ScMn2Zn4 (space group I4/mmm, no. 139) by DFT-r2SCAN (remark: not the ground state) → bulk elastic modulus 90 GPa
Ba2NiO4 (space group Fd-3m, no. 227) by SevenNet-l3i5 (machine-learned potential) → bulk elastic modulus 78 GPa